Simulation summary

r²SCAN run on rutile germanium oxide, vacancy-H pair (Va_Ge–Hᵢ), Cs geometry, charge q = -3 finished: bond length H-O (at the defect) = 0.988 Å, distance H···O (to the nearest acceptor that the defect's H faces) = 2.074 Å, net spin moment = 0 μB